DFT results

| formula | space group | case | method | distance between the Sc-N neighbours that the load stretches most (at 12.5% tensile strain) [Å] | distance between the Sc-N neighbours that the load stretches most (at 15% tensile strain) [Å] | distance between the Sc-N neighbours that the load stretches most (at 17.5% tensile strain) [Å] | distance between the Sc-N neighbours that the load stretches most (at 20% tensile strain) [Å] | distance between the Sc-N neighbours that the load stretches most (at 22.5% tensile strain) [Å] |
|---|---|---|---|---|---|---|---|---|
| AlN | P63mc | ordered alloy with Sc substituting for 1 of 2 Al atoms, wurtzite-type, uncharged AlScN2 cell in space group P3m1 with full (0001) monolayers of Sc, [0001] tensile loading with all other stresses relaxed to zero | r2SCAN | 2.327 | 2.397 | 2.487 | 2.607 | 2.735 |